DFT results

bare GaN(10-10), intact adsorbed EtOH, coverage 1.01 per nm² by r2SCAN on r2SCAN+rVV10 geometries (remark: at best metastable, as a reacted form is lower) -> adsorbate-induced vacuum level shift relative to the adsorbate-free surface -0.54 eV
one Sn atom on a substrate-free 1H-WS2 single layer with an isolated S vacancy in the upper atomic plane of S, at its adsorption site for approach from above, sheet supercell of 80 atoms by HSE06+rVV10 on r2SCAN+rVV10 geometries -> highest occupied level relative to vacuum on the atom side -5.69 eV, LUMO level, with the atom-side vacuum level as zero -4.67 eV
reaction IrH(PF3)4* + H* → Ir(PF3)4* + H2* on the Al/Ir-terminated IrAl(110) surface by harmonic transition-state theory on rev-vdW-DF2 (remark: this method missed its lab check on barriers; only an estimate, as no saddle converged) -> log10 of the site-normalized forward rate constant in s⁻¹ at unit coverages, 200 °C -11.0, log10 of the site-normalized forward rate constant in s⁻¹ at unit coverages, 300 °C -7.1, log10 of the site-normalized forward rate constant in s⁻¹ at unit coverages, 400 °C -4.4, base-10 logarithm of the per-site reverse rate constant in s⁻¹ at 300 °C and unit coverages -8.8
SiI2N(CH3)2* → SiIN(CH3)2* + I* on the Si-terminated C54-TiSi2(111) surface by r2SCAN+rVV10//rev-vdW-DF2 (remark: the same calculation in rev-vdW-DF2 missed its lab check) -> reaction barrier measured from the adsorbed reactant 0.37 eV
the gas-phase dissociative electron attachment e⁻ + MoO2HCl → MoO2Cl + H⁻ by r2SCAN-D4//ωB97X-D3(BJ) (remark: not checked against measurements) -> thermochemical onset at 0 K 2.29 eV
3C-silicon carbide, gadolinium at the carbon position, BTE-RTA, T = 300 K, off-centre Gd with q = +3, n_def = 1 × 10^20 cm^-3, phonon–electron scattering omitted by HSE06 (partly with r2SCAN force constants) + T-matrix and Boltzmann transport (remark: the same calculation in r2SCAN missed its lab check on dopants that give free carriers; the defect's scattering is probably a little low; may not be converged in the phonon mesh; from a small supercell, whose images affect the defect strongly) -> 50% accumulation frequency of the lattice thermal conductivity 5.8 THz, phonon MFP Λ at κ_cum/κL = 50% 56 nm
monoclinic HfO2(-111) hydroxylated to 2.3 bridged and 2.3 terminal OH groups/nm², N atom (in C8H21HfN2O; bonded to 2 C and Hf, and to Hf of the surface) of the adsorbed product of the step O-Hf(NEt2)3* + H2O → O-Hf(NEt2)2(OH)* + HNEt2 (earlier: Hf(NEt2)4 binds at O-H and loses NEt2 as HNEt2), coverage 0.76 × 10¹⁴ cm⁻² by r2SCAN ΔSCF on r2SCAN+rVV10 geometries (remark: its lab check passed, but had no case like this; the product may have lower forms) -> N 1s core ionization energy (relative to the vacuum level of the surface with no adsorbate, calibrated using one experimental peak) 403.01 eV
Si substituting for Ru at the Σ3 (111)[1-10] symmetric tilt grain boundary in CsCl-type RuAl, 3.24 solute atoms per nm² by PBEsol + Landauer transport (remark: the same calculation in r2SCAN missed its lab check on pure metals' clean boundaries; may not be converged) -> segregation-induced change in GB specific resistance 0.49 fΩ m², area-specific resistance 1.99 fΩ m², mean electron reflectivity 73.4 %, G/A (Landauer) 0.3688 ×10¹⁵ S/m²
amorphous SiO2 with 4.1 OH per 100 Å² of surface, (benzene)(1,3-cyclohexadiene)ruthenium adsorbed on a full inhibitor layer of (dimethylamino)trimethylsilane (bound by SiMe3(NMe2) + H* → SiC3H9* + C2H7N; 2.8 per nm²), lateral cell area: 1.45 nm² by transition-state theory on r2SCAN+rVV10 (remark: not checked against measurements; one patch of a glass that a learned potential made; the slab has a lower form; with estimated vibrations) -> Arrhenius activation energy for molecular desorption (250 °C) 0.52 eV, log10 of the prefactor of molecular desorption in s⁻¹ at 250 °C 17.9, log10 of the molecular desorption rate constant in s⁻¹ at 150 °C 11.6, log10 of the molecular desorption rate constant in s⁻¹ at 250 °C 12.9
chlorine interstitial in melt-quenched amorphous InGaZnO4 (3 K/ps), where at net charge -1 it sits as a chloride ion forming a 2.56 Å Cl–Zn bond plus 2.62 Å and 3.00 Å Cl–In bonds, electron chemical potential at the CBM, referred to (1/2)Cl2 by HSE06 (relaxed in HSE06) (remark: a learned potential made the glass; not checked against measurements; one site in one model) -> formation energy of the defect in the -1 charge state -0.51 eV
a regular Si-Si bond with added H near the interface of SiO2 on Si(001) (model 2), 1.9 Å into the Si from interface 1 by HSE06 hybrid DFT (remark: one site in one model) -> total spin magnetic moment (q = -1) 0.00 μB, closest-neighbor bond length of the H atom, to Si, charge state -1 1.532 Å, intrinsic atomic orbital charge, H atom, q = -1 -0.16 e
the reaction CoCp(CO)2(g) + 6 SiH2Cl2(g) → CoSi2(s) + 4 SiHCl3(g) + 5/2 C2H2(g) + 2 CO(g) + 4 H2(g) by optB88-vdW//rev-vdW-DF2 (remark: this method missed its lab check, putting depositions too far uphill) -> ZPE-uncorrected reaction energy (electronic energies only) 5.19 eV, reaction free energy at 200 °C with each gas at 1 bar 1.41 eV, reaction free energy at 300 °C with each gas at 1 bar 0.73 eV, reaction free energy at 400 °C with each gas at 1 bar 0.03 eV
Cu(111) (clean surface), reaction Hf(OtBu)4 → C16H35HfO4* + H* (by C-H scission; Hf(OtBu)4 = tetrakis(tert-butoxo)hafnium), A = 1.48 nm², P = 10 Pa by transition-state theory on r2SCAN+rVV10 (remark: this method missed its lab check on sticking probabilities; assumes that the H is carried off) -> lg(r_net / s⁻¹) per site, competing pathways excluded, T = 150 °C -0.6, lg(r_net / s⁻¹) per site, competing pathways excluded, T = 250 °C -0.5, lg(r_net / s⁻¹) per site, competing pathways excluded, T = 350 °C -1.3, lg(r_net / s⁻¹) per site, competing pathways excluded, T = 450 °C -1.8
Si–N bond cleavage in Si(NH2)3-NHCH3 (a cluster model of SiCN) by OH⁻ in aqueous solution, with 3 extra explicit water molecules and 1 M etchant, via an associative route by r2SCAN-D4/SMD//B3LYP-D4 (remark: this method missed its lab check; in ωB97M-V/SMD it lies below a neighboring minimum, so is no barrier from that side) -> Gibbs free energy change from the isolated reactants to the second transition state (hydrogen transfer) at 25 °C 30.5 kJ/mol, ΔG‡ for Si-N bond cleavage via TS3 measured from the separated reactants at 25 °C 16.6 kJ/mol
AlMeCl2 adsorbed on bare NiSi(010), in the setting Pnma, whose b is the shortest axis, coverage 0.89 per nm², reacted: split into AlCl2 (on Ni and Si) and CH3 (on Si), 1 Al-C bond opened by vdW-DF2 (remark: not checked against measurements; the thin slab distorts; counts from the monomer, though the vapour can be largely dimers; the surface is metastable, as it has a lower form; other products may be lower) -> reactive adsorption energy relative to the gas-phase molecule (negative = exothermic) -1.47 eV
molybdenum disilicide (space group I4/mmm), C11b structure, [100] tension at a constant hydrostatic pressure of 4 GPa, other stress components relaxed, stress and strain relative to the hydrostatic state by r2SCAN meta-GGA -> transverse strain ε⊥ orthogonal to [010] and the load under an applied tensile strain of 1% -0.1 %, transverse strain ε⊥ orthogonal to [010] and the load under an applied tensile strain of 2.5% -0.3 %, transverse strain ε⊥ orthogonal to [010] and the load under an applied tensile strain of 5% -0.6 %, transverse strain ε⊥ orthogonal to [010] and the load under an applied tensile strain of 7.5% -0.9 %, transverse strain ε⊥ orthogonal to [010] and the load under an applied tensile strain of 10% -1.2 %, transverse strain ε⊥ orthogonal to [010] and the load under an applied tensile strain of 12.5% -1.4 %
reaction Cu(hfac)2* → Cu(CF3C(O)CC(CF3)O)(hfac)* + H* on Al-terminated θ-CuAl2(001) precovered with 3.8 CH3 per nm², 1.83 nm² cell, hfac: hexafluoroacetylacetonate by RPBE//rev-vdW-DF2 (remark: the surface itself rearranges; it may split as it lands; the search may have missed a lower arrangement of the layer) -> reaction barrier measured from the adsorbed reactant 2.86 eV
CCH2CH2CCCH2CHC* dissociation into CCH2CH2C* and CCH2CHC* on O-precovered Ir(211) (3.7 O/nm²), simulation cell of 1.09 nm² in the surface plane by optB88-vdW//rev-vdW-DF2 (remark: the same calculation in rev-vdW-DF2 missed its lab check on clean surfaces' barriers) -> Ea,rev (from separately adsorbed products) 1.38 eV, transition-state destabilisation relative to the clean surface, both energies referenced to the gas (positive = less stable) 1.05 eV
gas-phase dissociative ionization e⁻ + HfCl4(thf) → HfCl3(thf) + Cl⁺ + 2 e⁻, thf: tetrahydrofuran by B2GP-PLYP-D3(BJ)//ωB97X-D3(BJ) (remark: not checked against measurements) -> thermochemical onset at 0 K 18.12 eV
tetragonal BTO (space group P4mm), interstitial molybdenum atom by r2SCAN with HSE06 band edges (remark: the perfect host is probably unstable at 0 K; a lower state may be missing; less sure for a partly filled d or f shell; an unsure finite-size correction; the host's gap is unsure) -> transition level ε(+5/+6) measured from the VBM 1.59 eV, transition level ε(+5/+6) measured down from the CBM 1.72 eV
gas-phase reaction Zr(OiPr)4 + H2S → Zr(OiPr)3(SH) + iPrOH by PBE0-D3(BJ) (remark: not checked against measurements; the saddle lies below the separated products; the barrier from the reactants' complex may be much higher) -> enthalpy of activation, ΔH‡, at T = 298 K for a single step, with separated reactants as the zero of enthalpy -2.7 kJ/mol, Eyring activation entropy of one step at 298 K and 1 bar, with separated reactants as reference -184 J/(mol K)
gas-phase reaction Y(MeCp)3 + HF → Y(MeCp)2F + MeCpH by transition-state theory on PBE0-D3(BJ)//ωB97M-V (remark: not checked against measurements; the reactants first form a complex; the barrier from the reactants' complex may be much higher; at the collision or kT/h limit) -> log10 k_eff (s⁻¹) per molecule at 100 Pa co-reactant pressure and 200 °C 6.9
nickel monoaluminide (space group Pm-3m), freestanding 0.94-nm-diameter nanowire oriented along the [110] direction, 24-atom Al12Ni12 repeat unit, axial transport at 300 K by PBEsol on rescaled r2SCAN geometries (remark: not checked against measurements) -> G_ball (ΔEF = -0.2 eV) 7.40 G₀, G_ball (ΔEF = -0.1 eV) 7.30 G₀, G_ball (ΔEF = +0.1 eV) 9.54 G₀, G_ball (ΔEF = +0.2 eV) 8.68 G₀
Pca2₁ ZrO2 with 12.5% Ga on cation sites and 6.25% F on anion sites, stress-free, Zr28Ga4O60F4 SQS supercell, one configuration by r2SCAN+rVV10 (remark: not checked against measurements) -> tr(ε∞)/3 4.79